At the WC level, TiNi4 (110) (I4/m) (4.0 Å film) (remark: doubtful: it includes the strain energy of another functional's geometry) shows a γ_surf of 3.05 J/m².